crystal, case, method, remark, result
a shorted capacitor of wurtzite Ga0.67Sc0.33N (0001) between N-ended HfN(111) electrodes, "8 cation planes thick, ordered alloy with zigzag chains of the rarer cation, rock-salt HfN strained to fit the film, abrupt single-domain model", r2SCAN+rVV10, not checked against measurements; an electrode reconstructed, zero-field surface-normal polarization of the local structure at mid-thickness (layered hexagonal P6₃/mmc phase taken as P = 0) 108.3 μC/cm2; D (mid-film) 103.4 μC/cm2; out-of-plane lattice strain in the center of the film relative to bulk under the same in-plane strain -0.4 %
parallel-plate capacitor of wurtzite-type Al0.67Sc0.33N(0001) with both Mo(110) plates grounded, "8 cation planes thick, ordered alloy with zigzag chains of the rarer cation, bcc Mo strained to fit the film, single domain, with Mg in place of all the outermost cations at its top interface, polarized away from the top interface", r2SCAN+rVV10, not checked against measurements, zero-field surface-normal polarization of the local structure at mid-thickness (layered hexagonal P6₃/mmc phase taken as P = 0) 104.0 μC/cm2; D (mid-film) 103.0 μC/cm2; out-of-plane lattice strain in the center of the film relative to bulk under the same in-plane strain -0.1 %; bulk-averaged out-of-plane polar cation–anion offset Δz_bulk 0.50 Å
ferroelectric Pca2_1 Hf0.5Zr0.5O2(001) film sandwiched between Ti-terminated TiN(111) electrodes under short-circuit conditions, "8 cation planes (ordered alloy), rock-salt TiN under strain to fit the film, abrupt single-domain interfaces, polarization taken relative to cubic fluorite, Mo for the metal of the electrode's first plane at the top interface, polarized away from the top interface", r2SCAN+rVV10, not checked against measurements; the film became distorted at an interface, "polarisation perpendicular to the film for its central atomic structure at E = 0, relative to Fm-3m fluorite 44.6 μC/cm2; D (mid-film) 42.0 μC/cm2; out-of-plane lattice strain in the center of the film relative to bulk under the same in-plane strain 0.3 %; bulk-averaged out-of-plane polar cation–anion offset Δz_bulk 0.29 Å"
(111)-oriented polar orthorhombic ZrO2 (space group Pca2_1) between short-circuited (0001)-oriented ruthenium electrodes, "film thickness: 8 cation planes, electrodes: hcp Ru strained to the film, interfaces: abrupt, single domain, P reference: cubic fluorite", r2SCAN+rVV10, not checked against measurements, "polarisation perpendicular to the film for its central atomic structure at E = 0, relative to Fm-3m fluorite 34.5 μC/cm2; D (mid-film) 35.1 μC/cm2; out-of-plane lattice strain in the center of the film relative to bulk under the same in-plane strain 0.0 %; bulk-averaged out-of-plane polar cation–anion offset Δz_bulk 0.17 Å"
(001)-oriented polar orthorhombic Hf0.5Zr0.5O2 (space group Pca2_1) between short-circuited (110)-oriented molybdenum electrodes, "8 cation planes thick, ordered alloy, bcc Mo strained to fit the film, single domain, polarization counted from cubic fluorite, with Ge in place of all the outermost cations at its top interface, polarized toward the top interface", r2SCAN+rVV10, not checked against measurements; an interface reacted, "polarisation perpendicular to the film for its central atomic structure at E = 0, relative to Fm-3m fluorite 49.7 μC/cm2; D (mid-film) 48.4 μC/cm2; out-of-plane lattice strain in the center of the film relative to bulk under the same in-plane strain 0.2 %"
polar tetragonal (P4mm) BaTiO3(001) slab between the (001) faces of two short-circuited platinum electrodes, "film of 17 cation planes ending in BaO, fcc Pt taking the film's in-plane lattice, abrupt single-domain model, one complete Pb layer replacing the outermost cations at the top interface, top interface at the tail of P", r2SCAN+rVV10, not checked against measurements, "out-of-plane polarization of the mid-film structure, evaluated at zero field 37.0 μC/cm2; D (mid-film) 37.5 μC/cm2; out-of-plane lattice strain in the center of the film relative to bulk under the same in-plane strain 0.3 %; bulk-averaged out-of-plane polar cation–anion offset Δz_bulk 0.14 Å"
shorted capacitor of tetragonal (P42/nmc) Hf0.5Zr0.5O2 (100) between O-ended IrO2(100) electrodes, "8 cation planes thick, ordered alloy, clamped to the polar phase's lattice, pseudocubic indices, fourfold axis in the plane along the polar phase's long axis, rutile IrO2 strained to fit the film, abrupt single-domain model", r2SCAN+rVV10, not checked against measurements; an electrode reconstructed, "polarisation perpendicular to the film for its central atomic structure at E = 0, relative to Fm-3m fluorite 0.1 μC/cm2; D (mid-film) 0.1 μC/cm2; out-of-plane lattice strain in the center of the film relative to bulk under the same in-plane strain 0.0 %"
polar tetragonal (P4mm) PbZr0.5Ti0.5O3(001) slab between the (001) faces of two short-circuited silver electrodes, "16 cation planes thick, ending in (Zr,Ti)O2 below and PbO above, ordered alloy, fcc Ag strained to fit the film, single domain, polarized away from the top interface", r2SCAN+rVV10, not checked against measurements; an interface reacted, "out-of-plane polarization of the mid-film structure, evaluated at zero field 75.0 μC/cm2; D (mid-film) 72.9 μC/cm2; out-of-plane lattice strain in the center of the film relative to bulk under the same in-plane strain -0.9 %"
(111)-oriented polar orthorhombic HfO2 (space group Pca2_1) between short-circuited (0001)-oriented ruthenium electrodes, "6 cation planes thick, hcp Ru strained to fit the film, abrupt single-domain model, polarization counted from cubic fluorite, with 1/2 F added for each outermost cation at its top interface, polarized away from the top interface", r2SCAN+rVV10, not checked against measurements, "polarisation perpendicular to the film for its central atomic structure at E = 0, relative to Fm-3m fluorite 29.3 μC/cm2; D (mid-film) 28.6 μC/cm2; out-of-plane lattice strain in the center of the film relative to bulk under the same in-plane strain 0.1 %; bulk-averaged out-of-plane polar cation–anion offset Δz_bulk 0.17 Å"
parallel-plate capacitor of wurtzite-type Al0.67Sc0.33N(0001) with both W(110) plates grounded, "8 cation planes thick, ordered alloy with zigzag chains of the rarer cation, bcc W strained to fit the film, abrupt single-domain model, with 1/3 N added for each outermost cation at its top interface, polarized toward the top interface", r2SCAN+rVV10, not checked against measurements, zero-field surface-normal polarization of the local structure at mid-thickness (layered hexagonal P6₃/mmc phase taken as P = 0) 109.5 μC/cm2; D (mid-film) 111.4 μC/cm2; out-of-plane lattice strain in the center of the film relative to bulk under the same in-plane strain 0.4 %; bulk-averaged out-of-plane polar cation–anion offset Δz_bulk 0.50 Å
a shorted capacitor of wurtzite ZnO (0001) between W-ended WN(0001) electrodes, "8 cation planes thick, NiAs-type WN strained to fit the film, single domain", r2SCAN+rVV10, "not checked against measurements; an interface reacted; carriers spilled into the film in r2SCAN+rVV10, so barriers and fields reflect a pinned band edge, not the interface", zero-field surface-normal polarization of the local structure at mid-thickness (layered hexagonal P6₃/mmc phase taken as P = 0) 80.7 μC/cm2; D (mid-film) 77.2 μC/cm2
polar Pca2_1 Hf0.5Zr0.5O2(001) slab between two RuAl(110) electrodes held at the same potential, "8 cation planes thick, ordered alloy, CsCl-type RuAl strained to fit the film, abrupt single-domain model, polarization counted from cubic fluorite, with 1/2 O removed and 1/2 N added for each outermost cation at its top interface, polarized toward the top interface", r2SCAN+rVV10, not checked against measurements, "polarisation perpendicular to the film for its central atomic structure at E = 0, relative to Fm-3m fluorite 54.9 μC/cm2; D (mid-film) 55.0 μC/cm2; out-of-plane lattice strain in the center of the film relative to bulk under the same in-plane strain -0.1 %; bulk-averaged out-of-plane polar cation–anion offset Δz_bulk 0.29 Å"